{"compound": "H-terminated Si(110) (one H per top-layer Si atom)", "system": "SiH4 adsorbed, 1.25 nm² periodic slab model", "method": "transition-state theory on HSE06-D3(BJ)//r2SCAN+rVV10", "remark": "not checked against measurements", "decadic logarithm of the molecular desorption rate constant in s⁻¹ at 150 °C": 12.2, "decadic logarithm of the molecular desorption rate constant in s⁻¹ at 250 °C": 12.4, "decadic logarithm of the molecular desorption rate constant in s⁻¹ at 350 °C": 12.6, "decadic logarithm of the molecular desorption rate constant in s⁻¹ at 450 °C": 12.7}
{"compound": "Co (0001), bare", "system": "MoO2Cl2 adsorbed on a full inhibitor layer of butanethiol (bound by BuSH → C4H9S* + ½ H2; 6.1 per nm²), 1.47 nm² periodic slab model", "method": "transition-state theory on r2SCAN+rVV10", "remark": "not checked against measurements; with estimated vibrations", "decadic logarithm of the molecular desorption rate constant in s⁻¹ at 250 °C": 12.6}
{"compound": "bare TiN(100)", "system": "MoO2Cl2 adsorbed on a full inhibitor layer of 1,2,4-triazole (bound by triazole → C2H2N3* + ½ H2; 5.6 per nm²), 1.78 nm² cell", "method": "transition-state theory on rev-vdW-DF2//r2SCAN+rVV10", "remark": "not checked against measurements; its electronic state is in doubt; with estimated vibrations", "decadic logarithm of the molecular desorption rate constant in s⁻¹ at 250 °C": 11.6}
{"compound": "methylated amorphous SiO2 with 2.8 Si-CH3/nm² and 1.4 OH/nm² (model of SiOCH)", "system": "H2 adsorbed on a full inhibitor layer of hexamethyldisilazane (bound by SiMe3(NHSiMe3) + H* → SiC3H9* + SiC3H11N; 0.7 per nm²), 1.45 nm² periodic slab model", "method": "transition-state theory on r2SCAN+rVV10", "remark": "this method missed its lab check on layers' densities and losses; one patch of a glass that a learned potential made; the slab may have a lower form", "decadic logarithm of the molecular desorption rate constant in s⁻¹ at 350 °C": 13.0, "decadic logarithm of the molecular desorption rate constant in s⁻¹ at 450 °C": 12.9}
{"compound": "amorphous HfO2 with 6.7 OH per nm²", "system": "tetrakis(dimethylamido)hafnium adsorbed on a full inhibitor layer of butylamine (bound by BuNH2 + OH* → C4H10N* + H2O; 4.2 per nm²), 1.19 nm² cell", "method": "transition-state theory on optB88-vdW//r2SCAN+rVV10", "remark": "not checked against measurements; one patch of a glass that a learned potential made; with estimated vibrations", "decadic logarithm of the molecular desorption rate constant in s⁻¹ at 150 °C": 8.2, "decadic logarithm of the molecular desorption rate constant in s⁻¹ at 250 °C": 10.3, "decadic logarithm of the molecular desorption rate constant in s⁻¹ at 350 °C": 11.7}
{"compound": "Cu (111), bare", "system": "bis(cyclopentadienyl)ruthenium adsorbed on a full inhibitor layer of butylphosphonic acid (bound by BuPO3H2 → PC4H10O3* + ½ H2; 5.4 per nm²), 1.48 nm² periodic slab model", "method": "transition-state theory on optB88-vdW//r2SCAN+rVV10", "remark": "not checked against measurements; with estimated vibrations", "decadic logarithm of the molecular desorption rate constant in s⁻¹ at 150 °C": 10.7, "decadic logarithm of the molecular desorption rate constant in s⁻¹ at 250 °C": 11.8, "decadic logarithm of the molecular desorption rate constant in s⁻¹ at 350 °C": 12.5}
{"compound": "OH-terminated wz-CoO(0001), 5.7 bridge-bonded OH per nm², a model for cobalt's native oxide", "system": "bis(ethylcyclopentadienyl)ruthenium adsorbed on a full inhibitor layer of butanethiol (bound by BuSH + OH* → C4H9S* + H2O; 5.7 per nm²), 1.40 nm² periodic slab model", "method": "transition-state theory on optB88-vdW//r2SCAN+rVV10", "remark": "not checked against measurements; this method nearly closes the oxide's gap; with estimated vibrations", "decadic logarithm of the molecular desorption rate constant in s⁻¹ at 150 °C": 11.3, "decadic logarithm of the molecular desorption rate constant in s⁻¹ at 250 °C": 12.6}
{"compound": "W (110), bare", "system": "tetrakis(dimethylamido)hafnium adsorbed on a full inhibitor layer of butanal (bound by butanal → C4H7O* + ½ H2; 4.0 per nm²), 1.48 nm² periodic slab model", "method": "transition-state theory on r2SCAN+rVV10", "remark": "not checked against measurements; with estimated vibrations", "decadic logarithm of the molecular desorption rate constant in s⁻¹ at 150 °C": 11.9}
{"compound": "β-Si3N4(0001) surface terminated with 6.0 OH nm⁻² and 6.0 NH nm⁻²", "system": "MoCl5 adsorbed on a full inhibitor layer of (dimethylamino)trimethylsilane (bound by SiMe3(NMe2) + H* → SiC3H9* + C2H7N; 2.0 per nm²), 1.50 nm² periodic slab model", "method": "transition-state theory on optB88-vdW//r2SCAN+rVV10", "remark": "not checked against measurements; the slab has a lower form; with estimated vibrations", "decadic logarithm of the molecular desorption rate constant in s⁻¹ at 250 °C": 12.2}
{"compound": "Ru (0001), bare", "system": "(cyclopentadienyl)tris(dimethylamido)hafnium adsorbed on a full inhibitor layer of pivalic acid (bound by tBuCOOH → C5H9O2* + ½ H2; 3.8 per nm²), 1.57 nm² periodic slab model", "method": "transition-state theory on r2SCAN+rVV10", "remark": "not checked against measurements; with estimated vibrations", "decadic logarithm of the molecular desorption rate constant in s⁻¹ at 150 °C": 12.8}
{"compound": "amorphous Al2O3 with 7.2 OH per nm²", "system": "full inhibitor layer of 1,3-diisopropylimidazol-2-ylidene (bound by IiPr → IiPr*), 1.11 nm² cell, 0.9 molecules per nm²", "method": "transition-state theory on r2SCAN+rVV10", "remark": "this method missed its lab check on layers' densities and losses; one more molecule would fit; one patch of a glass that a learned potential made; the slab has a lower form", "decadic logarithm of the molecular desorption rate constant in s⁻¹ at 150 °C": -3.3, "decadic logarithm of the molecular desorption rate constant in s⁻¹ at 250 °C": 1.0, "decadic logarithm of the molecular desorption rate constant in s⁻¹ at 350 °C": 3.9, "decadic logarithm of the molecular desorption rate constant in s⁻¹ at 450 °C": 5.9}
{"compound": "4H-SiC(0001) surface with one OH group bonded to each topmost Si", "system": "tricarbonyl(trimethylenemethane)ruthenium adsorbed, 0.98 nm² periodic slab model", "method": "transition-state theory on optB88-vdW//r2SCAN+rVV10", "remark": "not checked against measurements; on the hexagonally stacked one of this polytype's two terraces", "decadic logarithm of the molecular desorption rate constant in s⁻¹ at 150 °C": 11.2, "decadic logarithm of the molecular desorption rate constant in s⁻¹ at 250 °C": 12.3, "decadic logarithm of the molecular desorption rate constant in s⁻¹ at 350 °C": 13.1}
{"compound": "amorphous MoO3 with an OH density of 4.1 nm⁻², as a model of native Mo oxide", "system": "MoO2Cl2 adsorbed on a full inhibitor layer of butanethiol (bound by BuSH + OH* → C4H9S* + H2O; 4.1 per nm²), 1.46 nm² periodic slab model", "method": "transition-state theory on rev-vdW-DF2//r2SCAN+rVV10", "remark": "not checked against measurements; one patch of a glass that a learned potential made; with estimated vibrations", "decadic logarithm of the molecular desorption rate constant in s⁻¹ at 250 °C": 12.9}
{"compound": "Mo (110), bare", "system": "tetrakis(dimethylamido)hafnium adsorbed on a full inhibitor layer of trimethoxy(propyl)silane (bound by Si(nPr)(OMe)3 → SiC5H13O2* + CH2O* + ½ H2; 2.0 per nm²), less one molecule per cell,, 1.54 nm² periodic slab model", "method": "transition-state theory on optB88-vdW//r2SCAN+rVV10", "remark": "not checked against measurements; with estimated vibrations", "decadic logarithm of the molecular desorption rate constant in s⁻¹ at 150 °C": 11.3}
{"compound": "2×1-reconstructed Ge(100) with both atoms of each dimer terminated by one H apiece", "system": "butanethiol adsorbed, 1.28 nm² periodic slab model", "method": "transition-state theory on optB88-vdW//r2SCAN+rVV10", "remark": "not checked against measurements", "decadic logarithm of the molecular desorption rate constant in s⁻¹ at 150 °C": 11.9, "decadic logarithm of the molecular desorption rate constant in s⁻¹ at 250 °C": 12.8}
{"compound": "amorphous TiO2 with 4.1 OH per nm², carrying the product of O-H* + MoF6 → O-MoF5* + HF (with that O pulled off the surface in the product's settled form)", "system": "H2 adsorbed, 1.46 nm² periodic slab model", "method": "transition-state theory on rev-vdW-DF2//r2SCAN+rVV10", "remark": "not checked against measurements; one patch of a glass that a learned potential made; the precursor's own reaction is doubtful; the reference surface relaxed to a lower form", "decadic logarithm of the molecular desorption rate constant in s⁻¹ at 150 °C": 12.3, "decadic logarithm of the molecular desorption rate constant in s⁻¹ at 250 °C": 12.2, "decadic logarithm of the molecular desorption rate constant in s⁻¹ at 350 °C": 12.0, "decadic logarithm of the molecular desorption rate constant in s⁻¹ at 450 °C": 11.9}
{"compound": "bare Pt(111)", "system": "MoO2Cl2 adsorbed on a full inhibitor layer of acetylacetone (enol) (bound by Hacac → C5H7O2* + ½ H2; 2.4 per nm²), 1.67 nm² cell", "method": "transition-state theory on rev-vdW-DF2//r2SCAN+rVV10", "remark": "not checked against measurements; with estimated vibrations", "decadic logarithm of the molecular desorption rate constant in s⁻¹ at 250 °C": 12.2}
{"compound": "hydroxylated m-ZrO2(-111), bridging OH coverage 4.5 nm⁻²", "system": "MoO2Cl2 adsorbed on a full inhibitor layer of butylphosphonic acid (bound by BuPO3H2 + OH* → PC4H10O3* + H2O; 4.5 per nm²), 1.33 nm² periodic slab model", "method": "transition-state theory on HSE06-D3(BJ)//r2SCAN+rVV10", "remark": "not checked against measurements; the reference layer relaxed to a lower form; with estimated vibrations", "decadic logarithm of the molecular desorption rate constant in s⁻¹ at 250 °C": 11.9, "decadic logarithm of the molecular desorption rate constant in s⁻¹ at 400 °C": 12.9}